Calculated properties

Crystal & Symmetry & System & Method & Remark & Result \\
\hline
BN & - & sheet & PBE+D4 & - & E$_{vac}$ − E$_{CBM}$ 1.27 eV \\
L11 NiCu(11-20) slab & R-3m & 4.9 Å film & PBEsol & - & surface energy σ 2.42 J/m² \\
Mg4SnSi3N8 & C2 & neutral Mg vacancy (site 3 of 3), 32-atom cell, from the pure elements & PBE+D3(BJ) & doubtful: it includes the strain energy of another functional's geometry & E$_f$ 6.25 eV \\
WGeSi & Cmmm & - & PBE & - & V/N 14.6 Å³/atom \\
ordered AlP$_{0.5}$As$_{0.5}$ & P-4m2 & Se-on-As substitution, 1 in 8 & LDA & - & computed widest gap in the density of states around E$_F$ 1.012 eV; computed occupied-unoccupied gap 0.000 eV \\
Ta$_5$Nb$_2$C$_7$ & C2/m & N-on-C substitution (site 2 of 4), 7.14% N & PBEsol & - & DOS near E$_F$ (about ±0.4 eV) 0.330 states/eV per atom \\
InGaAlP$_3$(010) slab & Imm2 & 4.0 Å film & HSE06@PBE & - & E$_{vac}$ − E$_{CBM}$ 3.51 eV \\
YAlN$_2$ & R3m & - & PBEsol & - & computed minimum direct band gap 2.351 eV \\
NaLaCd$_4$P$_4$ & P2/m & - & HSE06@PBE & - & computed minimum direct band gap 1.512 eV \\
MoRu & P-6m2 & Au-on-Ru substitution, 1 in 18 & PET-OMat-S (machine-learned potential) & - & ΔE$_{sub}$ 0.30 eV \\
ordered Mo$_{0.5}$W$_{0.5}$S$_2$ & - & neutral W vacancy in a sheet, 36-atom cell, from the pure elements & PBE & doubtful: it includes the strain energy of another functional's geometry & E$_f$ 7.05 eV \\
AlAs & - & film with its surfaces parallel to the (110) planes, about 12 Å thick & LDA & - & computed E$_g$ 0.99 eV \\
MnCoF$_4$ & Cmm2 & - & PBE & - & largest local magnetic moment (spin contribution) 4.444 Bohr magnetons \\
ordered MgS$_{0.75}$Te$_{0.25}$ & Amm2 & - & LDA & - & electron band mass 0.22 m₀ \\
K$_2$PbO$_3$ & Cmcm & - & SevenNet-0 (machine-learned potential) & - & formation enthalpy -1.27 eV per atom \\
MnFe2Co2 & C2/m & - & MEAM (force field) & - & arithmetic mean of the Voigt and Reuss shear moduli 49.76 GPa; Young's modulus E in the Hill approximation 137.3 GPa \\